Computed values

1. hydrogenated amorphous SiC with 42 atomic percent hydrogen (simulated as Si40C44H60), one H2O molecule, diffusion bottleneck in a single cell, its center 1.56 Å from the closest atom of the guest-free glass, closest contact d(H···H) = 1.37 Å: rev-vdW-DF2 on r2SCAN+rVV10 geometries (remark: not checked against measurements; the glass is a bond-switching model) activation energy of permeability (peak of the lowest-barrier path across the glass, gas-phase reference) 1.36 eV, energy barrier for diffusion along the easiest path through the glass (highest point minus lowest-energy site) 1.52 eV
2. amorphous-phase SiO2, one triplet O2 molecule, at the bottleneck of one simulation cell, in a ring of 7 Si and 7 O, centered 2.25 Å from the nearest atom of the unperturbed glass, shortest O–O contact 2.52 Å: PBE0-D3(BJ) on r2SCAN+rVV10 geometries (remark: not checked against measurements; a learned potential made the glass; the search can miss sites where the gas takes an electron or reacts) activation energy of permeability (peak of the lowest-barrier path across the glass, gas-phase reference) 0.63 eV, energy barrier for diffusion along the easiest path through the glass (highest point minus lowest-energy site) 0.81 eV
3. hydrogenated amorphous silicon, with 10% H (modelled as H12Si108), one HCl molecule, at one cell's bottleneck, in a ring of 11 Si atoms, centred 1.25 Å from the nearest atom of the undisturbed glass, closest contact H to H 1.99 Å: r2SCAN+rVV10 (remark: not checked against measurements; a learned potential made the glass; for the intact gas, which may also react with the glass) activation energy of permeability (peak of the lowest-barrier path across the glass, gas-phase reference) 2.90 eV, energy barrier for diffusion along the easiest path through the glass (highest point minus lowest-energy site) 2.57 eV, zero-point energy correction to the permeation barrier 0.06 eV
4. amorphous-phase Al2SiO5, one triplet O2 molecule, at the bottleneck of one cell, ring of 3 Al, 4 Si and 7 O atoms, centered 1.56 Å from the nearest atom of the unperturbed glass, shortest contact O–O 2.28 Å: r2SCAN+rVV10 (remark: not checked against measurements; a learned potential made the glass; bonds of the glass change; the search can miss sites where the gas takes an electron or reacts) activation energy of permeability (peak of the lowest-barrier path across the glass, gas-phase reference) 2.46 eV, zero-point energy correction to the permeation barrier 0.06 eV
5. organosilica glass (SiCOH) with Si:CH3 = 3:1 (model composition Si30C10O55H30), one H2O molecule, at the bottleneck in one periodic cell, closest contact 1.91 Å between H of the gas and O of the glass, opening centred 1.86 Å from the nearest atom of the undisturbed structure: r2SCAN+rVV10 (remark: not checked against measurements; the glass is a bond-switching model) activation energy of permeability (peak of the lowest-barrier path across the glass, gas-phase reference) -0.21 eV, energy barrier for diffusion along the easiest path through the glass (highest point minus lowest-energy site) 0.35 eV, zero-point energy correction to the permeation barrier 0.07 eV
6. amorphous-phase Si2N2O, one Ar atom, bottleneck of a single cell, ring of 6 Si + 2 N + 4 O, center 1.97 Å from nearest unperturbed host atom, min. contact Ar–N 2.38 Å: rev-vdW-DF2 on r2SCAN+rVV10 geometries (remark: not checked against measurements; a learned potential made the glass) activation energy of permeability (peak of the lowest-barrier path across the glass, gas-phase reference) 3.74 eV, energy barrier for diffusion along the easiest path through the glass (highest point minus lowest-energy site) 4.01 eV
7. organosilicate glass (SiCOH) with CH2 as a quarter of its bridges (modelled as Si32C16O48H32), one Ne atom, at one cell's bottleneck, in a ring of 9 Si, 3 C and 6 O atoms, centred 1 Å from the nearest atom of the undisturbed glass, closest contact Ne to H 2.08 Å: r2SCAN on r2SCAN+rVV10 geometries (remark: not checked against measurements; the glass is a bond-switching model) activation energy of permeability (peak of the lowest-barrier path across the glass, gas-phase reference) 0.54 eV, energy barrier for diffusion along the easiest path through the glass (highest point minus lowest-energy site) 0.60 eV
8. amorphous-phase Si4O5N2, one CH4 molecule, bottleneck of a single cell, ring of 9 Si + 2 N + 7 O, center 1.94 Å from nearest unperturbed host atom, min. contact H–N 2.05 Å: rev-vdW-DF2 on r2SCAN+rVV10 geometries (remark: not checked against measurements; a learned potential made the glass) activation energy of permeability (peak of the lowest-barrier path across the glass, gas-phase reference) 2.96 eV, energy barrier for diffusion along the easiest path through the glass (highest point minus lowest-energy site) 2.77 eV
9. amorphous Si36F8O68 representing fluorosilicate glass (SiOF) with 7 at.% F, one NO molecule, closest guest–host pair N···O at 2.66 Å, in one cell's bottleneck, bounded by a ring of 8 Si plus 8 O and centred 2.41 Å from the nearest atom of the glass without the guest: rev-vdW-DF2 on r2SCAN+rVV10 geometries (remark: not checked against measurements; the glass is a bond-switching model; the search can miss sites where the gas takes an electron or reacts) activation energy of permeability (peak of the lowest-barrier path across the glass, gas-phase reference) 0.26 eV, energy barrier for diffusion along the easiest path through the glass (highest point minus lowest-energy site) 0.54 eV
10. amorphous-phase Nb2O5, one Ne atom, closest guest–host pair Ne···O at 2.56 Å, in one cell's bottleneck, bounded by a ring of 6 Nb plus 6 O and centred 2.04 Å from the nearest atom of the glass without the guest: rev-vdW-DF2 on r2SCAN+rVV10 geometries (remark: not checked against measurements; a learned potential made the glass; bonds of the glass change) activation energy of permeability (peak of the lowest-barrier path across the glass, gas-phase reference) 0.32 eV, energy barrier for diffusion along the easiest path through the glass (highest point minus lowest-energy site) 0.41 eV
11. amorphous-phase HfO2, one He atom, closest guest–host pair He···O at 1.94 Å, in one cell's bottleneck, bounded by a ring of 4 Hf plus 4 O and centred 1.38 Å from the nearest atom of the glass without the guest: rev-vdW-DF2 on r2SCAN+rVV10 geometries (remark: not checked against measurements; a learned potential made the glass; bonds of the glass change) activation energy of permeability (peak of the lowest-barrier path across the glass, gas-phase reference) 2.36 eV, energy barrier for diffusion along the easiest path through the glass (highest point minus lowest-energy site) 1.90 eV
12. a-SiN:H with 20 at.% H (Si44N62H26 model), one Ne atom, bottleneck in one glass cell, ring composition 6 Si + 6 N, center-to-nearest-atom distance 1.66 Å in the unperturbed host, shortest contact r(Ne···H) = 1.96 Å: PBE0-D3(BJ) on r2SCAN+rVV10 geometries (remark: not checked against measurements; the glass is a bond-switching model) activation energy of permeability (peak of the lowest-barrier path across the glass, gas-phase reference) 1.89 eV, energy barrier for diffusion along the easiest path through the glass (highest point minus lowest-energy site) 1.81 eV